According to r2SCAN meta-GGA, a-In-Zn-O (In:Zn = 1:1) containing an Cl_i defect (at a site where it rests at charge -1 as a chloride ion, with Cl bonded to Zn at 2.33 Å, Zn at 2.48 Å, Zn at 2.48 Å, In at 2.90 Å, Fermi level at the conduction band minimum, against ½Cl2) (remark: a learned potential made the glass; not checked against measurements; one site in one model; includes a lasting rearrangement of the glass) has an E_f (q = -1) of -0.11 eV.